First-principles data

Crystal & System & Theory & Isotropic HFCC for ¹³C [MHz] & Dipolar part of the ¹³C hyperfine interaction, (A∥ − A$_{iso}$)/2 [MHz] & net spin within the atom's Voronoi cell [electrons] & net s-electron spin within the atom's projector augmented-wave sphere [electrons] & PAW-sphere p spin population of the atom [electrons] \\
\hline
β-carborundum & B$_{\mathrm{Si}}$-B$_{\mathrm{Si}}$ complex, 3C polytype, charge -1, spin 1/2, about Cs symmetry, nucleus: C with 1 B at 1.65 Å and 3 Si at 1.90 to 1.91 Å, 3.14 Å from the atom with the most spin, mean of 2 alike & HSE & 9.13 & 3.10 & 0.027 & 0.002 & 0.015 \\